Q: What does r²SCAN give for a neutral Al-site vacancy in AlZnHf₄N₂ (P-6m2) (32-atom cell)?
A: The electronic density of states near the Fermi level (within about 0.4 eV) is 0.400 states/eV per atom.